DFT results

PBEsol on HSE06 geometries run on Si-I, Pt(Si)–S(Si), charge -1, spin 1/2, about Cs symmetry, nucleus: Pt with 4 Si at 2.35 to 2.79 Å and 1 S at 2.40 Å, part of the defect and with the most spin (remark: transition-metal guests' couplings missed their lab check; this charge is never the stable one; much of the isotropic part may be the PAW potential's error; the orbital term is left out, and may be large) finished: isotropic ¹⁹⁵Pt hyperfine coupling a = -61.7 MHz
PBEsol on HSE06 geometries run on sapphire (Al2O3), point defect Pt(Al), charge -1, spin 1, about C3 symmetry, nucleus: Pt with 6 O at 2.09 to 2.22 Å, part of the defect and with the most spin (remark: transition-metal guests' couplings missed their lab check; much of the isotropic part may be the PAW potential's error; the orbital term is left out, and may be large) finished: isotropic ¹⁹⁵Pt hyperfine coupling a = -1063 MHz